Q: What does rev-vdW-DF2 give for monoclinic PtPdGeSi (space group Pm)?
A: The DOS within ~0.2 eV of E$_{F}$ is 0.246 states/eV per atom.